First-principles data

At the HSE level, the Sc_{Ga}-V_{Ga} associate in wurtzite gallium mononitride (charge -2, spin 1/2, about C1 symmetry, nucleus: Ga with 4 N at 1.92 to 1.96 Å, 1.92 Å from the atom with the most spin, the lower in isotropic coupling's size of 2 such) (remark: the isotropic part lacks core polarization) shows a ⁶⁹Ga isotropic hyperfine coupling of -102 MHz and a b(⁶⁹Ga) (axial hf term, A∥ = a + 2b) of 1.07 MHz.